DFT results

r2SCAN+rVV10 run on non-crystalline Si3N4 with areal densities of 4.3 fluorine atoms/nm² and 4.3 NH groups/nm², etch step (*N)SiF3 + CHF3(g) → *N(CHF2) + SiF4(g) (CHF3 breaking the last Si-N back bond; once the site has reacted with 2 HF), scission of the 1.67 Å bond at the Si with starting bonds Si-F 1.57, 1.58, 1.58 Å and Si-N 1.67 Å, in-plane cell area 1.16 nm² (remark: its edge-sharing tetrahedra may be unusually reactive; one patch of a glass that a learned potential made; one site of one small amorphous model; the surface is metastable, as it has a lower form) finished: interatomic distance between the newly bonded N and C atoms in the product = 1.39 Å